Q: What does r²SCAN give for TiWO2 in Pmn21 (remark: the magnetic order is undecided)?
A: The net magnetic moment μ is 0.04 μB per atom.